Computed values

formula  space group  method  remark  energy of formation [eV/atom]
tetragonal ZnNbPt2  P4/mmm  DFT (r2SCAN)  -  -0.7
monoclinic In2Al2PSb2As  C2  hybrid DFT (HSE06)  -  -0.4
tetragonal HfTiTe4  I-4m2  DFT (LDA)  -  -0.5
trigonal TiPt2S2Se4  P3m1  revTPSS  doubtful: it includes the strain energy of another functional's geometry  -0.6
K2YO6Br  Fm-3m  MACE-MPA-0 (machine-learned potential)  -  -1.4
orthorhombic Sr2PtGe  Amm2  rSCAN  doubtful: it includes the strain energy of another functional's geometry  -0.8
hexagonal Ti6BP2  P-62m  MACE-MPA-0 (machine-learned potential)  -  -0.9
rhombohedral GaB3N3As  R3m  DFT (r2SCAN)  -  -0.3
tetragonal NaLi2AgHfS4  P-42m  r²SCAN+D3(BJ)  -  -1.4
orthorhombic KRbMg2Ag2Te4  C222  DFT-PBEsol  -  -0.7
hexagonal Mo2Si2C  P6_3/mmc  DFT (r2SCAN)  -  -0.1
cubic Ag2NaIrH6  Fm-3m  r²SCAN+D3(BJ)  -  0.0
rhombohedral RbIO3  R3m  r²SCAN+D4  -  -1.1
Hg3ZnS2Te2  Pmm2  OFR2  -  -0.3
trigonal Zr2VC2N  P-3m1  PET-OMAD-S (machine-learned potential)  -  -1.1
orthorhombic LuSbO4  Cmmm  vdW-DF-cx  doubtful: it includes the strain energy of another functional's geometry  -2.3
tetragonal CdZnO2  I-42d  hybrid DFT (HSE06)  -  -1.3
tetragonal CdCu2SiSe4  I-42m  MACE-MPA-0 (machine-learned potential)  -  -0.4
tetragonal CsNaCl2  P4/nmm  DFT (LDA)  -  -2.2
cubic RhSi2  Fm-3m  revTPSS  -  -0.5
cubic HfZr3N  Pm-3m  MACE-MPA-0 (machine-learned potential)  -  -0.7
triclinic Ta4W4TiRu  P-1  hybrid DFT (HSE06)  -  -0.1
Ru3CdAl4  Pmmm  TM  doubtful: it includes the strain energy of another functional's geometry  -0.5
tetragonal CuAuZnSiSe4  I-4  hybrid DFT (HSE06)  -  -0.4